Computed values

crystal  space group  case  theory  remark  result
the reaction SiN(C(CH3)(NCH3))(CH3)* → Me-amd* + Si* on Si-terminated NiSi2(111)  -  Me-amd: N,N'-dimethylacetamidinate  optB88-vdW//rev-vdW-DF2  not checked against measurements  reaction energy (each species adsorbed separately) -0.40 eV
zinc-blende InSb  F-43m  interstitial Mg  r2SCAN+rVV10 with HSE06 band edges  a lower state may be missing; this method missed its lab check  highest stable charge 2 e; lowest stable charge 0.00 e
CH2CNCH(ads) on IrAl(110) with Al/Ir termination  -  -  r2SCAN+rVV10//rev-vdW-DF2  the same calculation in rev-vdW-DF2 missed its lab check  formation energy (against CH4(g), NH3(g) and H2(g)) 4.57 eV
wurtzite Al0.67Sc0.33N with 4.17% Zn on the cation sublattice and 4.17% O on the anion sublattice  -  stress-free, one quasi-random Al30Sc16Zn2N46O2 cell  r2SCAN+rVV10  -  density 3.508 g/cm³; effective polar phonon frequency (perpendicular to c) 605 cm-1; effective polar phonon frequency (along c) 453 cm-1
SiH3Br adsorbed on Mo(110)  -  -  optB88-vdW//rev-vdW-DF2  the same calculation in rev-vdW-DF2 missed its lab check; some starts fell apart, so it may be short-lived  adsorption energy (negative if bound) -2.37 eV; formation energy (against SiH4(g), HBr(g) and H2(g)) -3.13 eV
ZnO (wurtzite), Li content 8.33% and Ga content 8.33% of cation sites  -  stress-free, one quasi-random Zn40Li4Ga4O48 cell  r2SCAN+rVV10  -  mean Born effective charge of O (perpendicular to c) -2.04 e; mean Born effective charge of O (along c) -2.07 e
AlCl adsorbed on Al-terminated θ-CuAl2(001) precovered with 15.7 Al per nm²  -  1.46 nm² cell  rev-vdW-DF2  the surface itself rearranges; an adsorbed state may be short-lived  shortest bond from adsorbate Al to surface Al 2.58 Å; Al-Cl bond length within the adsorbate 2.13 Å
Ga substituting for one Ir atom at a depth of 0.6 Å in Si-terminated IrSi(011)  -  axes b < a < c, Ga relaxes off the site  rev-vdW-DF2  -  height of Ga above the clean surface's top atoms 1.01 Å; displacement of Ga from the lattice site 2.05 Å; distance from Ga to the nearest Ir 2.44 Å; distance from Ga to the nearest Si 2.54 Å; Bader charge of Ga 0.41 e; largest displacement of a host atom 0.25 Å
reactant complex (RC) for the ligand-exchange reaction MoCl4 + SiH2Cl2 → MoHCl3 + SiHCl3 in the gas phase  -  triplet  ωB97X-D3(BJ)  -  Si-Cl distance (bond that the reaction forms) 3.28 Å; Si-Cl Mayer bond order (bond that the reaction forms) 0.06
monoclinic ZrO2  -  V_Zr center, net spin 0 μB at charge -2 and 1 μB at charge -3, in a metastable form at charge -3  DD-r2SCAN  one charge is never the lowest (negative U); one vibration describes it poorly; from an extrapolated curve; such values missed their lab check  Huang Rhys factor (charge -2, from the geometry of charge -3) 42; Huang Rhys factor (charge -3, from the geometry of charge -2) 120
aqueous cleavage of the Si-N bond of SiCl(OH)2-NHSiH3 (a cluster model of nitride with leftover Cl) by HF2⁻  -  3 further explicit waters, etchant at 1 mol/L  DLPNO-CCSD(T)/CBS//B3LYP-D4 plus ωB97M-V/SMD solvation  this method missed its lab check  Gibbs energy of the reactant complex relative to the separated reactants (25 °C) 9.3 kJ/mol; Gibbs energy of the product complex relative to the separated reactants (25 °C) -57.1 kJ/mol
the gas-phase dissociative electron attachment e⁻ + BCl3(SMe2) → BCl2(SMe2) + Cl⁻  -  -  PBE0-D3(BJ)//ωB97X-D3(BJ)  not checked against measurements  thermochemical threshold energy at 0 K 1.10 eV
gas-phase dissociative electron attachment e⁻ + ZrCp(NH2)2 → Zr(NH2)2⁻ + Cp  -  -  ωB97M-V//ωB97X-D3(BJ)  not checked against measurements  thermochemical threshold energy at 0 K 4.11 eV
the transition state of the gas-phase reaction WCl5 + Si(NH2)(OSiH3)3 → W(NH2)Cl4 + SiCl(OSiH3)3  -  doublet path; second reactant: a molecular model of an amino group on oxide; surface modeled: silicon oxynitride  ωB97X-D3(BJ)  -  Si-Cl distance (forming bond) 2.13 Å; Si-Cl Mayer bond order (forming bond) 0.84
the gas-phase dissociative electron attachment e⁻ + CuF(dmap) → CuF + dmap⁻  -  dmap: 1-dimethylamino-2-propoxo  PBE0-D3(BJ)//ωB97X-D3(BJ)  not checked against measurements  thermochemical threshold energy at 0 K 1.78 eV
amorphous indium gallium zinc oxide with an atomic ratio of In:Ga:Zn = 1:3:2  -  Ga atom (bonded to 4 O; 3.97 Å from the defect) at an O vacancy holding one H (charge +1; as H on metal; the missing O was bonded to 2 Ga and 1 Zn; nearest metals Ga at 1.7 Å, Zn at 1.9 Å, Ga at 2.1 Å, Ga at 2.9 Å and In at 3.5 Å)  DFT-r2SCAN  such values missed their lab check; a learned potential made the glass; the sign means little, as η is near 1  quadrupole coupling C_Q of ⁷¹Ga -14.7 MHz; field-gradient asymmetry η 0.97
Sn in place of one Ti atom 4.2 Å below the Al-terminated γ-TiAl(110) surface  -  indices of the four-atom cell  BEEF-vdW on rescaled rev-vdW-DF2 geometries  the same calculation in rev-vdW-DF2 missed its lab check on pure metals  substitution energy (Sn taken from solid α-Sn, Ti returned to solid Ti) 1.02 eV
a-InGaZnO4 obtained at a quenching rate of 270 K ps⁻¹  -  Ga atom (bonded to 4 O; 3.55 Å from the defect) at interstitial H (charge +1; as a hydroxyl; nearest metals Ga at 2.4 Å, Zn at 2.5 Å, Zn at 2.6 Å, In at 2.9 Å and Zn at 2.9 Å)  DFT-r2SCAN  not checked against measurements; a learned potential made the glass; includes a lasting rearrangement of the glass; without the cell's charged background, about 0.2 eV higher per unit of positive charge; with the core hole its sign may differ  initial-state Ga 1s binding-energy shift (relative to its element's mean in the defect-free film) -0.08 eV; initial-state Ga 1s binding-energy shift (relative to the same atom without the defect) -0.10 eV
amorphous indium gallium zinc oxide with an atomic ratio of In:Ga:Zn = 10:1:1  -  O atom (bonded to 3 In and 1 Zn; 3.98 Å from the defect) at an O vacancy holding two H (charge 0; as two H on metals; the missing O was bonded to 3 In and 1 Zn; nearest metals In at 2.1 Å, In at 2.2 Å, Zn at 2.3 Å, In at 3.1 Å and In at 3.2 Å)  DFT-r2SCAN  such values missed their lab check; a learned potential made the glass; the sign means little, as η is near 1  quadrupole coupling C_Q of ¹⁷O -1.44 MHz; field-gradient asymmetry η 0.90
the bcc Mo(110) / Y-terminated CrB-type YSi(010) junction  -  listed from the bottom up, matched at 14:6 surface cells, strained by up to 1.2%, each crystal's close-packed rows turned from the last one's by 6°  DFT-r2SCAN  this method missed its lab check; an idealized interface  work of adhesion (between the lower Mo and the upper YSi) 2.16 J/m²
amorphous In-Ga mixed oxide with a molar In-to-Ga ratio of 1:5  -  H atom (neighbours Ga at 2.18 Å (which has 4 O); nearest O at 2.31 and 2.44 Å) with the most spin in its sphere at interstitial H (charge 0; as H on metal; nearest metals Ga at 2.2 Å, In at 2.8 Å, Ga at 2.8 Å, Ga at 3.0 Å and Ga at 3.1 Å)  LAK on r2SCAN geometries  a learned potential made the glass; the structure isn't a minimum in HSE06; this form is never the stable one in HSE06  net s spin on the atom (in its PAW sphere) 0.340 electrons
dissociative attachment process e + XeF3 → F + XeF2⁻ in the gas phase  -  -  B2GP-PLYP-D3(BJ)//ωB97X-D3(BJ)  not checked against measurements  thermochemical threshold energy at 0 K -2.66 eV
dissociation of an isolated SF3 molecule into SF2 and F⁻ upon capture of a free electron  -  -  PBE0-D3(BJ)//ωB97X-D3(BJ)  not checked against measurements  thermochemical threshold energy at 0 K -0.62 eV
one N atom on free-standing monolayer h-BN with a single B vacancy  -  at the transition state for passing through  r2SCAN+rVV10  changing places with one of the sheet's atoms may be far easier  distance from the sheet's mid-plane 0.00 Å; Bader charge of N -0.09 e; magnetic moment in the PAW sphere of N 0.00 μB; shortest distance from the guest N to the sheet's N 1.42 Å; largest displacement of an atom of the sheet 0.34 Å; deformation energy of the sheet 0.70 eV
alpha-Al2O3  R-3c  interstitial Ta, charge +3, atom: Ta with 6 O at 1.90 to 2.31 Å, part of the defect  PBEsol ΔSCF on r2SCAN geometries  such values missed their lab check, which had only other elements; the frozen core may make Ta's shifts 10 to 20% too large  core-level Ta 4f binding-energy shift (relative to Ta on Al's site at charge +2) -2.13 eV
CaF2  Fm-3m  interstitial Cu, in the lowest form on its migration path  DFT-PBEsol  not checked against measurements  isotropic principal value of the elastic dipole (positive if it expands the crystal) (charge +1, Fermi level at the valence band top) 4.5 eV
gaseous SiCl2BrI  -  name: bromodichloroiodosilane  ωB97X-D3(BJ)  -  Cl-Si-I angle 110 degrees
the gas-phase dissociative ionization e⁻ + MnCl3 → MnCl2⁺ + Cl + 2 e⁻  -  -  r2SCAN-D4//ωB97X-D3(BJ)  not checked against measurements  thermochemical threshold energy at 0 K 12.46 eV
SnO2 (P42/mnm) with Sb on 3.12% of the Sn sites (8.6×10²⁰ cm⁻³)  -  periodic array of neutral dopants, at the undoped r2SCAN lattice, no spin-orbit coupling  TASK on r2SCAN geometries  the same calculation in HSE06 missed its lab check  rise of the absorption edge (undoped host with as many electrons in rigid bands) 1.202 eV; optical effective mass (undoped host with as many electrons in rigid bands) 0.388 m_e; unscreened plasma energy (undoped host with as many electrons in rigid bands) 1.75 eV
one Cs atom on free-standing pristine monolayer 1T-ZrS2  -  where it lands, in a periodic sheet of 48 atoms  HSE06+rVV10 on r2SCAN+rVV10 geometries  the spin state depends on the k-mesh  highest filled level relative to the vacuum (on the atom's side) -3.97 eV; lowest empty level relative to the vacuum (on the atom's side) -3.72 eV
surface decomposition of CNH* to CN* + H* on the Al termination of Al3Ti(110)  -  -  rev-vdW-DF2  this method missed its lab check  activation barrier from the adsorbed reactant 1.09 eV
gas-phase abstraction Mo(PhEt)2 + H → Mo(cyclo[C(CHCH3)CHCHCHCHCH])(PhEt) + H2  -  PhEt: ethylbenzene  transition-state theory with Eckart tunneling on ωB97M-V//ωB97X-D3(BJ)  not checked against measurements  log10 of the rate constant in cm³ molecule⁻¹ s⁻¹ (100 °C, high-pressure limit) -13.7; log10 of the rate constant in cm³ molecule⁻¹ s⁻¹ (200 °C, high-pressure limit) -13.0; log10 of the rate constant in cm³ molecule⁻¹ s⁻¹ (300 °C, high-pressure limit) -12.5; log10 of the rate constant in cm³ molecule⁻¹ s⁻¹ (400 °C, high-pressure limit) -12.1